First-principles data

Formula, Space group, Case, Functional, Result
MgO4Zn3, P-4m2, ε_biax = +1% in the (001) plane, rigid-ion Morse (force field), E(ε) − E(0) 0.512 meV atom⁻¹; half-trace of the in-plane stress tensor (compression negative) 0.677 GPa
Br8MgPb2Zn, C2/m, -, PET-MAD-S 1.6+D3(BJ) (machine-learned potential), volume per atom 30.4 Å³/atom